Simulation summary

Compound, Symmetry, Case, Functional, Remark, Result
PdNiGeSi, -, "slab cut parallel to the (100) plane, thickness ≈ 8 Å, indices referred to the ordered cell, Pt substituted for the outermost Ge", optB88-vdW, -, vacuum work function 4.95 eV
PtNiZn2, Pmmm, -, PET-OMat-S (machine-learned potential), -, V/N 13.4 Å³/atom
Ba3HfO5, I4/mcm, -, PBE, -, ρ 6.384 g/cm³; average nearest-neighbor distance 2.316 angstrom; unit cell dimension a 7.472 angstrom; unit-cell edge length c 12.49 angstrom; average distance from Hf to its 4 nearest neighbors 1.950 angstrom
(11-20) In5P4Sb surface, R3m, 4.2 Å thick, vdW-DF-cx, -, electron affinity (EA) 3.51 eV
CuPt-ordered In2PAs, R3m, "(11-20) surface, 6.3 Å film", PBE, -, ionization potential (IP) 5.03 eV
SrAu2O4, I41/a, "Sc replacing Sr, 1/4 substitution", RPBE, doubtful, total spin magnetic moment of the cell 0.001 μB; highest spin magnetic moment among all atomic sites 0.000 μB
SnPS3, R-3, "sheet, 2 layers", SCAN, -, ionization potential (IP) 5.94 eV
Fe2Co4Ni, -, "slab cut parallel to the (100) plane, thickness ≈ 10 Å, indices referred to the ordered cell, Pt substituted for the outermost Co", PBEsol, -, average nearest-neighbor distance 2.438 angstrom; vertical height h between the lowest and highest atoms 9.502 angstrom; nearest-neighbour distance from a substitution site to the rest of the slab 2.520 angstrom
(110) CsCl-type IrAl surface, -, 10.6 Å thick, LDA, doubtful: it includes the strain energy of another functional's geometry, γ_surf 2.17 J m⁻²
(11-20) SnGe3 surface, R3m, H-terminated 4.2 Å slab, PBEsol, -, electron affinity (EA) 3.29 eV
(110) LiAsSe2 surface, C2/m, 10.8 Å thick, HSE06@PBE, -, ionization potential (IP) 5.40 eV
Janus SnSSe, -, "free-standing 2D crystal, layer count 3", PET-OMat-S+D3(BJ) (machine-learned potential), -, cleaving energy 0.36 J m⁻²
GeSb, Fm-3m, -, optB88-vdW, -, density of states within about 0.2 eV of the Fermi energy 0.489 states/eV per atom; average Fermi velocity 14.43 10⁵ m/s
(10-10) PtNiTe2 surface, P-3m1, 3.6 Å thick, optB88-vdW, doubtful, vacuum work function 4.46 eV
Bi3SbTe6, Cm, "sheet, 1 layer", PBE+D3(BJ), -, ionization potential (IP) 5.22 eV
Rb4TiSe4, P-43m, "neutral Rb vacancy defect, pure-element reservoirs, 36-atom supercell", PBEsol, -, defect formation energy 2.91 eV